crystal  system  functional  remark  top of the occupied states of the slab on the absolute (vacuum) energy scale [eV]  vacuum-referenced conduction band minimum (CBM) of the slab [eV]
amorphous HfO$_2$ surface with an OH density of 6.7 nm⁻²  full inhibitor layer of (dimethylamino)dimethyl(3,3,3-trifluoropropyl)silane (bound by SiMe2(C2H4CF3)(NMe2) + H* → SiC5H10F3* + C2H7N), lateral cell area 1.19 nm², 1.7 molecules per square nanometre  r2SCAN+rVV10  one patch of a glass that a learned potential made  -5.73  -1.41